First-principles data

Task: estimate the PBE result for a free-standing 2D crystal of BiSe4Ta (-1% in-plane uniaxial strain perpendicular to the shortest lattice vector).
Answer: density of electronic states g(E) within roughly 0.2 eV on either side of the Fermi level 0.317 states/eV per atom, energy difference ΔE with respect to the unstrained lattice 0.820 meV per atom and uniaxial stress (tension positive) -0.543 N/m